| formula | case | method | remark | initial-state O 1s core-level binding energy shift relative to the O average in the defect-free film [eV] | change in the atom's initial-state O 1s binding energy on introducing the defect [eV] |
|---|---|---|---|---|---|
| low-density non-crystalline InGaZnO₄ (mass density 5.53 g/cm³) | O atom (bonded to 2 In and 1 Ga; 3.09 Å from the defect) at an O vacancy (charge 0; the missing O was bonded to 1 In, 1 Ga and 2 Zn; nearest metals Ga at 1.6 Å, Zn at 1.8 Å, In at 2.2 Å, Zn at 2.6 Å and Ga at 3.5 Å) | r2SCAN | not checked against measurements; a learned potential made the glass; with the core hole its sign may differ | 0.06 | -0.11 |